r2SCAN+rVV10 gives MnPtS4 in C2/m, #12 (T/K = 600) a 3rd-order/2nd-order force ratio in percent for thermal displacements with classical statistics of 22, a four-phonon share of heat-carrying phonon scattering in per cent of 12 and a wave-like tunneling share of κ_L in percent of 1.
r2SCAN+rVV10 predicts that Gd2NBr3 in P-1, #2 (T/K = 600) has a 3rd-order/2nd-order force ratio in percent for thermal displacements with classical statistics of 23, a four-phonon share of heat-carrying phonon scattering in per cent of 16 and a wave-like tunneling share of κ_L in percent of 44.
r²SCAN predicts that LaIn3S6 in P21/m (at 300 K) has a 3rd-order/2nd-order force ratio in percent for thermal displacements with classical statistics of 19, a four-phonon share of heat-carrying phonon scattering in per cent of 9 and a wave-like tunneling share of κ_L in percent of 22.
r²SCAN predicts that BaMo2O4(PO4)2 in P21/c, #14 (T/K = 300) has a 3rd-order/2nd-order force ratio in percent for thermal displacements with classical statistics of 14, a four-phonon share of heat-carrying phonon scattering in per cent of 11 and a wave-like tunneling share of κ_L in percent of 14.
r²SCAN gives Ruddlesden-Popper SrLa2Al2O7 in I4/mmm, #139 (T/K = 600) a 3rd-order/2nd-order force ratio in percent for thermal displacements with classical statistics of 16, a four-phonon share of heat-carrying phonon scattering in per cent of 21 and a wave-like tunneling share of κ_L in percent of 21.
r²SCAN gives Dy2OS2 in Pnma, #62 (T/K = 300) a 3rd-order/2nd-order force ratio in percent for thermal displacements with classical statistics of 16, a four-phonon share of heat-carrying phonon scattering in per cent of 5 and a wave-like tunneling share of κ_L in percent of 3.
r²SCAN predicts that ZnGaAlO4 in Imma (at 300 K) has a 3rd-order/2nd-order force ratio in percent for thermal displacements with classical statistics of 13, a four-phonon share of heat-carrying phonon scattering in per cent of 3 and a wave-like tunneling share of κ_L in percent of 2.
r²SCAN gives YZn3N3 in P63/mmc, #194 (T/K = 600) a 3rd-order/2nd-order force ratio in percent for thermal displacements with classical statistics of 24, a four-phonon share of heat-carrying phonon scattering in per cent of 16 and a wave-like tunneling share of κ_L in percent of 14.
r²SCAN gives kagome Fe3Sn2 (T/K = 600) a 3rd-order/2nd-order force ratio in percent for thermal displacements with classical statistics of 26, a four-phonon share of heat-carrying phonon scattering in per cent of 13 and a wave-like tunneling share of κ_L in percent of 31.
r²SCAN gives Ca3Pd4Ge4 in Immm, #71 (T/K = 300) a 3rd-order/2nd-order force ratio in percent for thermal displacements with classical statistics of 25, a four-phonon share of heat-carrying phonon scattering in per cent of 10 and a wave-like tunneling share of κ_L in percent of 8.
r2SCAN+rVV10 predicts that MgAl2Te4 in I-4 (at 600 K) has a 3rd-order/2nd-order force ratio in percent for thermal displacements with classical statistics of 26, a four-phonon share of heat-carrying phonon scattering in per cent of 16 and a wave-like tunneling share of κ_L in percent of 3.
r²SCAN predicts that KPdZrF7 in Pnna, #52 (T/K = 300) has a 3rd-order/2nd-order force ratio in percent for thermal displacements with classical statistics of 20, a four-phonon share of heat-carrying phonon scattering in per cent of 29 and a wave-like tunneling share of κ_L in percent of 53.
r2SCAN+rVV10 predicts that Cd3TeSe2 in Fdd2, #43 (T/K = 300) has a 3rd-order/2nd-order force ratio in percent for thermal displacements with classical statistics of 24, a four-phonon share of heat-carrying phonon scattering in per cent of 26 and a wave-like tunneling share of κ_L in percent of 10.
r²SCAN predicts that Cu3TaTeSe3 in R3m, #160 (T/K = 300) has a 3rd-order/2nd-order force ratio in percent for thermal displacements with classical statistics of 20, a four-phonon share of heat-carrying phonon scattering in per cent of 7 and a wave-like tunneling share of κ_L in percent of 1.
r2SCAN+rVV10 predicts that Ba3SnP3 in P21/c (at 300 K) has a 3rd-order/2nd-order force ratio in percent for thermal displacements with classical statistics of 21, a four-phonon share of heat-carrying phonon scattering in per cent of 11 and a wave-like tunneling share of κ_L in percent of 23.
r2SCAN+U+rVV10 predicts that MnPdO4 in C2/m (at 300 K) has a 3rd-order/2nd-order force ratio in percent for thermal displacements with classical statistics of 13, a four-phonon share of heat-carrying phonon scattering in per cent of 4 and a wave-like tunneling share of κ_L in percent of 0.00.
r2SCAN+rVV10 gives BaBAsS4 in Pnma (at 600 K) a 3rd-order/2nd-order force ratio in percent for thermal displacements with classical statistics of 25, a four-phonon share of heat-carrying phonon scattering in per cent of 24 and a wave-like tunneling share of κ_L in percent of 21.
r²SCAN predicts that BeGeN2 in I-42d, #122 (T/K = 300) has a 3rd-order/2nd-order force ratio in percent for thermal displacements with classical statistics of 12, a four-phonon share of heat-carrying phonon scattering in per cent of 1 and a wave-like tunneling share of κ_L in percent of 0.00.
r²SCAN gives CuCo4InSe8 in F-43m, #216 (T/K = 600) a 3rd-order/2nd-order force ratio in percent for thermal displacements with classical statistics of 21, a four-phonon share of heat-carrying phonon scattering in per cent of 9 and a wave-like tunneling share of κ_L in percent of 6.
r²SCAN gives BaCa2V2O8 in R-3 (at 600 K) a 3rd-order/2nd-order force ratio in percent for thermal displacements with classical statistics of 21, a four-phonon share of heat-carrying phonon scattering in per cent of 22 and a wave-like tunneling share of κ_L in percent of 40.
r2SCAN+U predicts that VSiO(PO4)2 in P4/ncc, #130 (T/K = 600) has a 3rd-order/2nd-order force ratio in percent for thermal displacements with classical statistics of 18, a four-phonon share of heat-carrying phonon scattering in per cent of 22 and a wave-like tunneling share of κ_L in percent of 31.
r²SCAN gives Zr3N4 in Pnma (at 600 K) a 3rd-order/2nd-order force ratio in percent for thermal displacements with classical statistics of 18, a four-phonon share of heat-carrying phonon scattering in per cent of 13 and a wave-like tunneling share of κ_L in percent of 31.
r²SCAN gives BaSm2PtO5 in P4/mbm, #127 (T/K = 600) a 3rd-order/2nd-order force ratio in percent for thermal displacements with classical statistics of 22, a four-phonon share of heat-carrying phonon scattering in per cent of 18 and a wave-like tunneling share of κ_L in percent of 32.
r²SCAN gives CaTeO4 (calcium tellurate) in Pbcn, #60 (T/K = 300) a 3rd-order/2nd-order force ratio in percent for thermal displacements with classical statistics of 13, a four-phonon share of heat-carrying phonon scattering in per cent of 4 and a wave-like tunneling share of κ_L in percent of 5.